DFT results

* BaSr₂RuO₅ (space group Immm, no. 71): r2SCAN net magnetic moment μ 0.00 μB/atom
* La₃Mg₃Ga₈ (space group Immm, no. 71): r2SCAN CIELAB lightness 82, CIE a* 1, CIE 1976 b* coordinate -1, CIELAB chroma C* 2
* K₃AtBr₂ (space group P3̄m1, no. 164): r²SCAN+rVV10 potassium 3p occupation number per atom 6.0, occupied K 3p band center relative to the valence band maximum -12.78 eV, astatine 6p occupation number per atom 5.7, occupied At 6p band center relative to the valence band maximum -0.73 eV, bromine 4p occupation number per atom 5.8, occupied Br 4p band center relative to the valence band maximum -1.82 eV
* LuNiSi2 (space group Cmcm): r2SCAN reflectance (λ = 450 nm) 46 %, reflectance (λ = 550 nm) 50 %, reflectance (λ = 633 nm) 45 %, reflectance (λ = 650 nm) 45 %
* TmMn₆Ge₆ (space group P6/mmm, no. 191): r2SCAN mean atoms-in-molecules (AIM) charge on Tm 1.56 e, mean atoms-in-molecules (AIM) charge on Mn 0.26 e, mean atoms-in-molecules (AIM) charge on Ge -0.52 e
* Ba₂BiPtO₆ (space group Fm3̄m, no. 225): r2SCAN unscreened Drude plasma energy 3.30 eV, energy of the lowest plasmon mode 1.30 eV, transparency window width above the plasmon energy 0.25 eV, solar absorptance α_s (opaque) 64 %, VLT (10 nm film) 62 %, mean interband ε″ (800–2500 nm) 2.8
* CsTl₂AlF₆ (space group R3̄m, no. 166): r2SCAN calculated minimum direct band gap 5.04 eV, bandgap calculated with spin–orbit coupling (SOC) 4.83 eV
* Ca₅As₄P₄ (space group C2/m, no. 12): r2SCAN effective mass of electrons 0.51 m_0
* YCuBN (space group P4/nmm, no. 129): r2SCAN EFG V_zz (B) -1.54 ×10²¹ V/m², quadrupole asymmetry parameter for boron 0.00, magnitude of C_Q(B) 1.51 MHz, B NQR frequency ν_NQR (highest line) 0.757 MHz, EFG V_zz (N) -1.46 ×10²¹ V/m², quadrupole asymmetry parameter for nitrogen 0.00
* LaPS₄ (space group P2₁/c, no. 14): HSE06 calculated minimum direct band gap 3.21 eV, bandgap calculated with spin–orbit coupling (SOC) 3.14 eV
* La₄Ge₃ (space group I4̄3d, no. 220): r2SCAN interband imaginary permittivity ε″ at 3 eV 14, interband imaginary permittivity ε″ at 5 eV 9.0
* FeCo₂ (space group P4/mmm, no. 123): r2SCAN reflectance (λ = 450 nm) 51 %, reflectance (λ = 550 nm) 50 %, reflectance (λ = 633 nm) 51 %, reflectance (λ = 650 nm) 52 %
* ThPtH (space group P2₁/m, no. 11): r2SCAN formation energy -1.00 eV/atom
* Sr₅Si₂P₆ (space group Pbam, no. 55): r²SCAN+rVV10 mean atoms-in-molecules (AIM) charge on Sr 1.42 e, mean atoms-in-molecules (AIM) charge on Si 1.49 e, mean atoms-in-molecules (AIM) charge on P -1.68 e
* La₂GeS₅ (space group P2₁/c, no. 14): r²SCAN+rVV10 shortest Ge–S distance 2.18 angstrom, shortest La–S distance 2.81 angstrom
* K₃NaAg₂H₆ (space group P3̄m1, no. 164): r2SCAN splitting of the top two valence bands 0.00 eV
* EuNi₁₂B₆ (space group R3̄m, no. 166): r2SCAN normalized volume derivative of the magnetic moment, (V/M)(dM/dV) 0.01, bulk modulus B 194 GPa
* Cs₂TlSb (space group Imm2, no. 44): r²SCAN+rVV10 shifted to the HSE06 gap calculated blueshift of the absorption onset from the bandgap 0.46 eV, lowest photon energy with direct absorption coefficient α_dir ≥ 10 μm⁻¹ 1.39 eV, direct optical absorption coefficient α at λ = 589 nm 25 per μm, ideal PCE at 0.5 μm absorber thickness (direct transitions only) 8.4 %
* Sc2Pt2Ga3Al (space group Cm): r2SCAN DOS(E_F) (with SOC) 0.36 per eV per atom
* Rb₅CeO₄ (space group Cmmm, no. 65): r²SCAN+rVV10 DOS at the Fermi level 0.092 per eV per atom
* HgOsCl5 (space group P-1): r²SCAN+rVV10 magnitude of m_s(Os) with SOC 0.13 μ_B, net spin moment μ_S from a spin-orbit calculation 0.24 μB per formula unit
* RbYZnS₃ (space group Cmcm, no. 63): r2SCAN band gap E_g neglecting spin-orbit coupling (r2SCAN) 3.05 eV
* NiRu₃Rh₂ (space group P1̄, no. 2), 99Ru nuclear gamma resonance (NGR) spectrum: r2SCAN average isomer shift relative to Ru metal -0.02 mm/s
* La₆Zn₅Sb (space group Cmmm, no. 65): r2SCAN lanthanum 5d occupation number per atom 2.6, normalized first moment of the occupied La 5d projected density of states about E_F -1.59 eV, lanthanum 4f occupation number per atom 0.2, normalized first moment of the occupied La 4f projected density of states about E_F -1.04 eV, zinc 3d occupation number per atom 9.9, normalized first moment of the occupied Zn 3d projected density of states about E_F -7.11 eV